Crystal  System  Functional  Remark  Result
amorphous In-Ga-Zn oxide (In:Ga:Zn = 2:1:1)  O atom (bonded to 1 Ga and 2 Zn; 3.38 Å from the defect) at an O vacancy holding two H (charge 0; as two H on metals; the missing O was bonded to 2 Ga and 1 Zn; nearest metals Ga at 1.9 Å, Zn at 1.9 Å, Ga at 2.2 Å, Ga at 2.8 Å and In at 3.6 Å)  HSE06 on r²SCAN geometries  such values missed their lab check; a learned potential made the glass; includes a lasting rearrangement of the glass  ¹⁷O QCC (C_Q) 5.01 MHz
InGaZnO4 in the amorphous state  O atom (neighbours Ga at 1.89 Å (which has 4 O), Zn at 2.11 Å (5 O), In at 2.15 Å (5 O), In at 2.54 Å (6 O); 2.41 Å from the defect) at interstitial H (charge -1; as H on metal; nearest metals Zn at 1.8 Å, Ga at 1.8 Å, In at 2.1 Å, In at 2.7 Å and Zn at 3.1 Å)  LAK on r²SCAN geometries  such values missed their lab check; a learned potential made the glass; usually not the lowest form at this charge; the sign means little, as η is near 1  ¹⁷O QCC (C_Q) 3.41 MHz; EFG asymmetry parameter η 0.91
amorphous indium zinc oxide with an atomic In:Zn ratio of 5:1  O atom (bonded to 4 In; to 3 In without the defect; 2.56 Å from the defect) at an O vacancy holding two H (charge 0; as two H on metals; the missing O was bonded to 3 In; nearest metals In at 2.0 Å, In at 2.1 Å, In at 2.3 Å, In at 2.8 Å and In at 3.3 Å)  HSE06 on r²SCAN geometries  such values missed their lab check; a learned potential made the glass  ¹⁷O QCC (C_Q) 3.03 MHz
amorphous mixed oxide of indium, gallium and zinc in the atomic proportions 10:1:1  O atom (bonded to 3 In; 2.95 Å from the defect) at an O vacancy (charge 0; the missing O was bonded to 3 In; nearest metals In at 1.4 Å, In at 2.1 Å, In at 2.2 Å, In at 3.2 Å and In at 3.6 Å)  HSE06 on r²SCAN geometries  such values missed their lab check; a learned potential made the glass  ¹⁷O QCC (C_Q) 5.96 MHz
amorphous In-Ga oxide (In:Ga = 1:2)  O atom (bonded to 2 In and 1 Ga; 2.57 Å from the defect) at an O vacancy holding one H (charge +1; as H on metal; the missing O was bonded to 4 In; nearest metals In at 2.1 Å, In at 2.2 Å, In at 2.3 Å, Ga at 3.3 Å and In at 3.6 Å)  HSE06 on r²SCAN geometries  such values missed their lab check; a learned potential made the glass  ¹⁷O QCC (C_Q) 4.40 MHz
amorphous indium zinc oxide with an atomic In:Zn ratio of 2:1  O atom (bonded to 4 In; 2.91 Å from the defect) at an O vacancy (charge +2; the missing O was bonded to 3 In and 1 Zn; nearest metals In at 2.1 Å, In at 2.2 Å, Zn at 2.3 Å, In at 2.7 Å and Zn at 3.2 Å)  DFT-r2SCAN  such values missed their lab check; a learned potential made the glass; includes a lasting rearrangement of the glass; the sign means little, as η is near 1  ¹⁷O QCC (C_Q) 1.29 MHz; EFG asymmetry parameter η 0.98
amorphous gallium zinc oxide with an atomic Ga:Zn ratio of 5:1  O atom (bonded to 4 Ga at 1.97 to 2.15 Å), pristine structure from quench run 1  HSE06 on r²SCAN geometries  such values missed their lab check; a learned potential made the glass  ¹⁷O QCC (C_Q) -1.06 MHz
In2O3 in the amorphous state  O atom (bonded to 4 In; 3.28 Å from the defect) at an O vacancy holding one H (charge +1; as H on metal; the missing O was bonded to 3 In; nearest metals In at 1.6 Å, In at 2.2 Å, In at 2.4 Å, In at 3.1 Å and In at 3.8 Å)  LAK on r²SCAN geometries  such values missed their lab check; a learned potential made the glass; includes a lasting rearrangement of the glass  ¹⁷O QCC (C_Q) -2.36 MHz